DFT results

1. alpha-alumina, zirconium–hydrogen complex (Zr_Al–Hᵢ), charge -2, C3 symmetry: RPBE at r²SCAN's lattice hydrogen–aluminum bond distance in the defect center 1.632 Å